DFT results

Task: estimate the PBEsol result for neutral Nᵢ in GaSr₃O (space group No. 221) (40-atom supercell).
Answer: density of states within about 0.4 eV of the Fermi level 0.635 states/eV per atom

Task: estimate the r2SCAN result for InAu₃Pd₃Sb (space group No. 6).
Answer: volume 17.4 Å³ per atom

Q: What does r2SCAN+D3(BJ) give for ordered In₀.₄Al₀.₆N (100) (space group No. 5) (7.3 Å thick)?
A: The ionization potential is 4.11 eV.

Q: What does SevenNet-l3i5 (machine-learned potential) give for the (11-20) surface of BaV2F6 (space group P-31m) (11.0 Å film) (remark: not the ground state)?
A: The surface energy is 0.57 J/m².